Computed values

DFT-r2SCAN run on titanium mononitride [No. 225], relaxed [100] tensile loading at a fixed hydrostatic pressure of 8 GPa, with the pressurized crystal as the stress and strain reference (remark: past the first instability in r2SCAN) finished: d(Ti–N) of the most stretched bond at tensile strain ε = 10% = 2.308 Å, d(Ti–N) of the most stretched bond at tensile strain ε = 12.5% = 2.360 Å, d(Ti–N) of the most stretched bond at tensile strain ε = 15% = 2.412 Å, d(Ti–N) of the most stretched bond at tensile strain ε = 17.5% = 2.465 Å, d(Ti–N) of the most stretched bond at tensile strain ε = 20% = 2.517 Å